Within r2SCAN, an O atom (bonded to 2 Ga and 1 Zn; 3.18 Å from the defect) at interstitial H (charge -1; as H on metal; nearest metals Ga at 1.6 Å, Zn at 2.3 Å, Zn at 2.5 Å, In at 3.1 Å and Ga at 3.1 Å) in amorphous InGaZnO4 (cooled at 270 K/ps) (remark: such values missed their lab check; a learned potential made the glass; usually not the lowest form at this charge) is found to have a ¹⁷O quadrupole coupling constant (C_Q) of 5.38 MHz and an asymmetry η$_Q$ of the quadrupole coupling tensor of 0.34.